Simulation summary

MgAg6Al (P-6m2)
functional: r2SCAN
spectral reflectance R(λ) at 450 nm: 72 %
spectral reflectance R(λ) at 550 nm: 83 %
spectral reflectance R(λ) at 633 nm: 86 %
spectral reflectance R(λ) at 650 nm: 86 %

Zr4InPN2 (P-6m2)
functional: r2SCAN
spectral reflectance R(λ) at 450 nm: 52 %
spectral reflectance R(λ) at 550 nm: 52 %
spectral reflectance R(λ) at 633 nm: 53 %
spectral reflectance R(λ) at 650 nm: 53 %

Pt4Cu3Al (I4/mmm)
functional: r2SCAN
spectral reflectance R(λ) at 450 nm: 55 %
spectral reflectance R(λ) at 550 nm: 57 %
spectral reflectance R(λ) at 633 nm: 58 %
spectral reflectance R(λ) at 650 nm: 58 %

SrCaAu2Zn2 (P-3m1)
functional: r2SCAN
spectral reflectance R(λ) at 450 nm: 61 %
spectral reflectance R(λ) at 550 nm: 58 %
spectral reflectance R(λ) at 633 nm: 60 %
spectral reflectance R(λ) at 650 nm: 62 %

La3Zn3Si2 (Cmcm)
functional: r2SCAN
spectral reflectance R(λ) at 450 nm: 47 %
spectral reflectance R(λ) at 550 nm: 48 %
spectral reflectance R(λ) at 633 nm: 50 %
spectral reflectance R(λ) at 650 nm: 50 %

Ca4PtAg3 (P4/mmm)
functional: r2SCAN
spectral reflectance R(λ) at 450 nm: 52 %
spectral reflectance R(λ) at 550 nm: 70 %
spectral reflectance R(λ) at 633 nm: 72 %
spectral reflectance R(λ) at 650 nm: 72 %

Mg3Ni2 (R-3)
functional: r2SCAN
spectral reflectance R(λ) at 450 nm: 62 %
spectral reflectance R(λ) at 550 nm: 56 %
spectral reflectance R(λ) at 633 nm: 61 %
spectral reflectance R(λ) at 650 nm: 62 %

Mn2FePt (I-4m2)
functional: r2SCAN
spectral reflectance R(λ) at 450 nm: 56 %
spectral reflectance R(λ) at 550 nm: 54 %
spectral reflectance R(λ) at 633 nm: 52 %
spectral reflectance R(λ) at 650 nm: 51 %

Hf2Ru5SiB2 (P4/mbm)
functional: r2SCAN
spectral reflectance R(λ) at 450 nm: 47 %
spectral reflectance R(λ) at 550 nm: 44 %
spectral reflectance R(λ) at 633 nm: 47 %
spectral reflectance R(λ) at 650 nm: 47 %

UPd2Si2 (I4/mmm)
functional: r2SCAN
spectral reflectance R(λ) at 450 nm: 46 %
spectral reflectance R(λ) at 550 nm: 48 %
spectral reflectance R(λ) at 633 nm: 54 %
spectral reflectance R(λ) at 650 nm: 55 %

Cu4AuZn5 (P4/mmm)
functional: r2SCAN
spectral reflectance R(λ) at 450 nm: 47 %
spectral reflectance R(λ) at 550 nm: 61 %
spectral reflectance R(λ) at 633 nm: 92 %
spectral reflectance R(λ) at 650 nm: 93 %

Ag2AuSnS4 (I-42m)
functional: r2SCAN
spectral reflectance R(λ) at 450 nm: 18 %
spectral reflectance R(λ) at 550 nm: 23 %
spectral reflectance R(λ) at 633 nm: 23 %
spectral reflectance R(λ) at 650 nm: 23 %